DFT results

At the r2SCAN+rVV10 level, ErScIn6 (space group P4/mmm, no. 123) shows an elongation of the equilibrium crystal habit of 1, a flatness of the equilibrium crystal shape of 1.001, a mean surface energy of the equilibrium morphology of 0.94 J/m², an energy of formation of a 5 nm nanocrystal of -0.293 eV/atom and a Wulff shape sphericity Ψ of 0.94.

At the r2SCAN meta-GGA level, Sc5Te6 (space group C2/m, no. 12) shows an elongation of the equilibrium crystal habit of 1, a flatness of the equilibrium crystal shape of 1.018, a proportion of the equilibrium particle surface occupied by the dominant facet type of 66 %, a mean surface energy of the equilibrium morphology of 0.37 J/m², an energy of formation of a 5 nm nanocrystal of -1.308 eV/atom and a Wulff shape sphericity Ψ of 0.81.